First-principles data

r2SCAN gives an O atom (neighbours Ga at 1.83 Å (which has 4 O), Ga at 1.85 Å (4 O), Zn at 1.98 Å (5 O); 3.2 Å from the defect) at an O vacancy holding one H (charge +1; as H on metal; the missing O was bonded to 2 In and 2 Zn; nearest metals Zn at 2.0 Å, Zn at 2.0 Å, In at 2.1 Å, Zn at 3.2 Å and Ga at 3.3 Å) in a-InGaZnO4 (cooling rate 270 K/ps) (remark: such values missed their lab check; a learned potential made the glass; includes a lasting rearrangement of the glass) a ¹⁷O quadrupolar coupling constant C_Q of 4.48 MHz and an EFG tensor asymmetry of 0.67. rev-vdW-DF2 predicts that the reaction SiH2OCH3* → SiHOCH3* + H* on Si-terminated TaSi2(10-12) (remark: the surface itself rearranges) has a dTS(Si-H), breaking bond of 2.32 Å, an abs(ν_imag) at the TS, rigid slab of 576 1/cm, a Bader charge on the adsorbate in the transition state (net) of -0.96 e and an E_ZPE(TS) − E_ZPE(IS) of -0.09 eV. r²SCAN+rVV10 gives the band of the torsion of OH bonded to Hf (mixed with the Hf-O stretch of OH bonded to Hf; 4 modes per cell) at the reacting site before the step O-H* + HfI4 → O-HfI3* + HI on hydroxylated m-HfO2(-111) with 2.3 terminal and 2.3 bridging OH groups per nm² (1.3 nm² cell) (remark: such values missed their lab check in r2SCAN+rVV10; less sure, as it couples to atoms that were held) a harmonic wavenumber of the lowest mode in the band of 528 1/cm and an upper end of the band's harmonic frequency range of 539 1/cm. harmonic transition-state theory on r²SCAN+rVV10//rev-vdW-DF2 predicts that RuCl4* + SiCl3* → RuCl3* + SiCl4* on Ru/Si-terminated RuSi(110) (CsCl-type) (remark: the same calculation in rev-vdW-DF2 missed its lab check on barriers; the barrier may be too low, as DFT didn't follow the whole path; only an estimate, as no saddle converged) has a log10 k_fwd (s⁻¹ per site, unit coverages) at 200 °C of -1.1, a log10 k_fwd (s⁻¹ per site, unit coverages) at 300 °C of 1.3, a log10 k_fwd (s⁻¹ per site, unit coverages) at 400 °C of 3.1 and a log10 of the backward rate constant in site⁻¹ s⁻¹ at 300 °C and unit coverages of 10.3. r2SCAN predicts that a Zn atom (bonded to 5 O at 1.97 to 2.28 Å) in amorphous oxide with a metal composition of In:Ga:Zn = 4:1:1 (defect-free, quenched sample 3) (remark: such values missed their lab check; a learned potential made the glass) has a C_Q(⁶⁷Zn) of 32.1 MHz and an EFG tensor asymmetry of 0.37. harmonic transition-state theory on optB88-vdW//rev-vdW-DF2 gives CH3C(C)CHC(CH3)CH2O* + O* → CH3C(C)CHC(CH3)CHO* + OH* on Ru(10-11) (remark: the same calculation in rev-vdW-DF2 missed its lab check on barriers) a log10 k_fwd (s⁻¹ per site, unit coverages) at 200 °C of -0.9, a log10 k_fwd (s⁻¹ per site, unit coverages) at 300 °C of 1.7, a log10 k_fwd (s⁻¹ per site, unit coverages) at 400 °C of 3.5 and a log10 of the backward rate constant in site⁻¹ s⁻¹ at 300 °C and unit coverages of -0.4. PBEsol on rescaled RPBE geometries gives H in an interstitial position in Co [P6_3/mmc] (ferromagnetic, under 1 bar of H2, if no compound forms) (remark: beyond the dilute limit, so only a formal value) a common logarithm of the equilibrium H-to-host atom ratio in solid solution at 100 °C of -1.4. r2SCAN predicts that LuCuSi [P6_3/mmc] (r2SCAN structure) has a vF (Fermi-surface average) of 5.23 ×10⁵ m/s. r2SCAN predicts that hydrogen interstitial defect in a-In-Zn-O, In/Zn = 2/1 (168-atom sample no. 6, Fermi level at the conduction band minimum, against ½H2) (remark: a learned potential made the glass; the activation energy is too high, to judge by measurements) has an E_f + Em (lowest formation energy, long-range migration barrier), q = +1 of -0.32 eV. ωB97X-D3(BJ) gives gaseous Mo(NH2)4⁻ (doublet, anion of: tetraamidomolybdenum) (remark: a ground state's spin is unsure) a ZPE of 2.686 eV. HSE06 predicts that wurtzite ZnO with tin substituted on 4.17% of cation sites and a compensating cation-vacancy concentration of 4.17% of cation sites (stress-free, one quasi-random Zn44Sn2O48 cell) (remark: not checked against measurements) has a basal-plane static dielectric constant at fixed strain of 8.44 and an ε33^S (static) of 10.04. HSE06 predicts that a P-for-O substitution in α-Al2O3 [R-3c] (net spin 0 μB at charge +1 and 1 μB at charge 0) (remark: a lower electronic state was found; such values missed their lab check) has a reorganisation energy λ for q = +1, starting at the q = 0 equilibrium geometry of 1.93 eV, an electron–phonon coupling strength (Huang–Rhys factor) in charge state +1, from the geometry of charge state 0 of 29, an energy of the effective phonon mode at charge +1, 1D configuration coordinate for the +1/0 transition of 62 meV, a reorganisation energy λ for q = 0, starting at the q = +1 equilibrium geometry of 3.17 eV, an electron–phonon coupling strength (Huang–Rhys factor) in charge state 0, from the geometry of charge state +1 of 63 and an energy of the effective phonon mode at charge 0, 1D configuration coordinate for the +1/0 transition of 47 meV.